Calculated properties

At the DFT (r2SCAN) level, La6Sb4O12Te3 in Fd-3m shows a mean on site force constant (La) of 154 N/m, a mean on site force constant (Sb) of 273 N/m, a mean on site force constant (O) of 149 N/m and a mean on site force constant (Te) of 75 N/m. According to DFT (r2SCAN), zinc-blende BePo in F-43m has a mean on site force constant (Be) of 91 N/m and a mean on site force constant (Po) of 127 N/m. At the DFT (r2SCAN) level, CoP2 in P21/c shows a mean on site force constant (Co) of 314 N/m and a mean on site force constant (P) of 238 N/m. At the DFT (r2SCAN) level, RuAl2 in I4/mmm shows a mean on site force constant (Ru) of 259 N/m and a mean on site force constant (Al) of 168 N/m. At the DFT (r2SCAN) level, RbEu2F8 in C2/m shows a mean on site force constant (Rb) of 36 N/m, a mean on site force constant (Eu) of 251 N/m and a mean on site force constant (F) of 81 N/m. At the DFT (r2SCAN) level, Ba3Pt2O9 in R-3c shows a mean on site force constant (Ba) of 71 N/m, a mean on site force constant (Pt) of 684 N/m and a mean on site force constant (O) of 161 N/m. At the r2SCAN+U level, Rb2NiO2 in I4/mmm shows a mean on site force constant (Rb) of 38 N/m, a mean on site force constant (Ni) of 331 N/m and a mean on site force constant (O) of 178 N/m. At the r2SCAN+rVV10 level, BaSrMgSbAs in Cmc21 shows a mean on site force constant (Ba) of 76 N/m, a mean on site force constant (Sr) of 58 N/m, a mean on site force constant (Mg) of 66 N/m, a mean on site force constant (Sb) of 82 N/m and a mean on site force constant (As) of 80 N/m. At the DFT (r2SCAN) level, Ca2LuNbO6 in P21/c shows a mean on site force constant (Ca) of 119 N/m, a mean on site force constant (Lu) of 264 N/m, a mean on site force constant (Nb) of 446 N/m and a mean on site force constant (O) of 181 N/m. According to r2SCAN+U, MgFeAlO4 in P4122 has a mean on site force constant (Mg) of 207 N/m, a mean on site force constant (Fe) of 275 N/m, a mean on site force constant (Al) of 306 N/m and a mean on site force constant (O) of 238 N/m. At the r2SCAN+rVV10 level, PNF2 in Cmc21 shows a mean on site force constant (P) of 1004 N/m, a mean on site force constant (N) of 567 N/m and a mean on site force constant (F) of 250 N/m. At the r2SCAN+rVV10 level, Bi2SeS2 in R-3m shows a mean on site force constant (Bi) of 92 N/m, a mean on site force constant (Se) of 70 N/m and a mean on site force constant (S) of 77 N/m. According to DFT (r2SCAN), Gd3ZnAlS7 in P63 has a mean on site force constant (Gd) of 112 N/m, a mean on site force constant (Zn) of 136 N/m, a mean on site force constant (Al) of 212 N/m and a mean on site force constant (S) of 126 N/m. According to DFT (r2SCAN), trigonal Mg3As2 has a mean on site force constant (Mg) of 75 N/m and a mean on site force constant (As) of 112 N/m. At the DFT (r2SCAN) level, CoAl2Si2 in C2/m shows a mean on site force constant (Co) of 209 N/m, a mean on site force constant (Al) of 116 N/m and a mean on site force constant (Si) of 156 N/m. At the DFT (r2SCAN) level, TlCuZrS3 in Cmcm shows a mean on site force constant (Tl) of 21 N/m, a mean on site force constant (Cu) of 79 N/m, a mean on site force constant (Zr) of 142 N/m and a mean on site force constant (S) of 119 N/m. At the r2SCAN+U+rVV10 level, Ni(H2PO4)2·2H2O in P21/c shows a mean on site force constant (Ni) of 197 N/m, a mean on site force constant (H) of 224 N/m, a mean on site force constant (P) of 1053 N/m and a mean on site force constant (O) of 446 N/m. According to r2SCAN+rVV10, Ba3CaSe4 in Cmmm has a mean on site force constant (Ba) of 76 N/m, a mean on site force constant (Ca) of 48 N/m and a mean on site force constant (Se) of 64 N/m. At the r2SCAN+U level, LiCeO2 in P21/c shows a mean on site force constant (Li) of 76 N/m, a mean on site force constant (Ce) of 205 N/m and a mean on site force constant (O) of 118 N/m. At the DFT (r2SCAN) level, Be2PN3 in Cmc21 shows a mean on site force constant (Be) of 228 N/m, a mean on site force constant (P) of 788 N/m and a mean on site force constant (N) of 441 N/m. According to r2SCAN+rVV10, HgP2 in P63/mmc has a mean on site force constant (Hg) of 18 N/m and a mean on site force constant (P) of 193 N/m. At the r2SCAN+U level, Ca2CoNbO6 in P21/c shows a mean on site force constant (Ca) of 118 N/m, a mean on site force constant (Co) of 438 N/m, a mean on site force constant (Nb) of 487 N/m and a mean on site force constant (O) of 218 N/m. According to DFT (r2SCAN), orthorhombic BaH2 has a mean on site force constant (Ba) of 83 N/m and a mean on site force constant (H) of 31 N/m. At the DFT (r2SCAN) level, MnMoN2 in Pbcm shows a mean on site force constant (Mn) of 114 N/m, a mean on site force constant (Mo) of 539 N/m and a mean on site force constant (N) of 236 N/m.